Simulation summary

formula	symmetry	method	result
Mn5Co3B32	P2/m, monoclinic	r2SCAN	E_hull (compound itself excluded from the hull) 37 meV per atom; electronic density of states at the Fermi level N(EF) 0.17 per eV per atom
CaCdAlSiAs	P3m1, trigonal	DD-RSH-CAM with spin-orbit coupling	calculated band gap Eg 0.55 eV